Computed values

Within DFT (PBEsol), N at a vacancy of Al near Al on Hf's site in HfAl [Cmcm] (remark: not checked against measurements) is found to have a formation energy relative to that of interstitial N next to a vacancy of Hf of -0.49 eV. Within r2SCAN meta-GGA, PtAl2 [Fm-3m] (fluorite-type structure, in shear on (001) along [110], other stresses relaxed) is found to have a distance between the Al-Al neighbours that the load stretches most (at 0% shear strain) of 2.949 Å, a distance between the Al-Al neighbours that the load stretches most (at 1.4% shear strain) of 2.967 Å, a distance between the Al-Al neighbours that the load stretches most (at 3.5% shear strain) of 2.995 Å and a distance between the Al-Al neighbours that the load stretches most (at 7% shear strain) of 3.044 Å. CHOH on Ru(0001) precovered with C8H12 (1,5-cyclooctadiene) at 1.3 per nm² (1.59 nm² cell, cod: 1,5-cyclooctadiene) was studied in RPBE//rev-vdW-DF2 (remark: the same calculation in rev-vdW-DF2 missed its lab check on clean surfaces; an adsorbed state may be short-lived; the clean surface's cell may differ in width), where its change in adsorption energy from the clean surface (positive if weaker) equals 0.18 eV. Al3Sc [Pm-3m] (L12, (110)[1-10] shear, remaining stress components relaxed to zero) was studied in RPBE (remark: not checked against measurements), where its engineering shear strain at the peak stress equals 19.2 %. Diffusion of interstitial N in IrO2 [P4_2/mnm] (N on the O site with that atom kicked out in the ground state, at the highest saddle point for 3D diffusion, where N has 2 O and 2 Ir neighbors) was studied in r2SCAN meta-GGA, where its Bader charge of N equals -0.25 e and its Bader volume of N equals 8.2 Å³. Within RPBE, an aluminum adatom on palladium (100) (remark: the same calculation in r2SCAN+rVV10 missed its lab check on barriers; the slab's magnetism may be an artefact) is found to have a hopping diffusion barrier in the easiest direction of 1.149 eV. Within optB88-vdW//rev-vdW-DF2, SiHSiH adsorbed on the Rh (100) facet (remark: the same calculation in rev-vdW-DF2 missed its lab check; an adsorbate has partly split) is found to have a formation energy (against SiH4(g) and H2(g)) of -4.75 eV. The La_Hf-S_O associate in monoclinic HfO2 [P2_1/c] (energetically preferred configuration in each charge state) was studied in HSE06 hybrid DFT (remark: not checked against measurements), where its lowest principal value of the elastic dipole (positive if it expands the crystal) (charge +1, Fermi level at the valence band top) equals 16.8 eV, its middle principal value of the elastic dipole (positive if it expands the crystal) (charge +1, Fermi level at the valence band top) equals 31.6 eV and its highest principal value of the elastic dipole (positive if it expands the crystal) (charge +1, Fermi level at the valence band top) equals 37.1 eV.